DFT results

scission of surface-bound SiH₃OH into surface-bound SiH₃ and OH on Mo(321) by harmonic transition-state theory on optB88-vdW//rev-vdW-DF2 (remark: the same calculation in rev-vdW-DF2 missed its lab check on barriers; it probably has a faster way to split) -> decadic logarithm of the forward rate coefficient in s⁻¹ at 200 °C 10.2, decadic logarithm of the forward rate coefficient in s⁻¹ at 300 °C 10.7, decadic logarithm of the forward rate coefficient in s⁻¹ at 400 °C 11.0, log10 kb (s⁻¹ per site, unit coverages) at 300 °C -0.3, log10 of the fraction of gas-phase collisions with the surface that lead to reaction at 300 °C 0.0
β-tungsten monoboride (Cmcm), r²SCAN geometry, c < a < b setting by LAK -> average Fermi velocity 8.33 ×10⁵ m/s
reaction Rh(C2H4)2(acac)* + O* → Rh(C2H4)2* + CH3C(O)2CHC(CH3)O* on Rh(111), acac: acetylacetonate by RPBE//rev-vdW-DF2 (remark: this method puts whole depositions too far uphill) -> reaction energy relative to isolated adsorbed species, without coadsorbate interactions 0.52 eV
a-Si₃N₄ surface bearing 4.3 NH₂ groups and 4.3 NH groups per nm², reaction [C2H3O2]* + MoOF4 → F* + [C2H3O2]MoOF3 at a full inhibitor layer of acetic acid (bound by AcOH + NH2* → C2H3O2* + NH3; 4.3 per nm²), cell footprint 1.16 nm² by r²SCAN+rVV10 (remark: an unconfirmed saddle; one patch of a glass that a learned potential made; the slab has a lower form) -> Bader charge on the reacting Si atom in the transition state 3.27 e, Bader charge on the reacting O atom in the transition state -1.23 e, Bader charge on the reacting Mo atom in the transition state 2.82 e, Bader charge on the reacting F atom in the transition state -0.88 e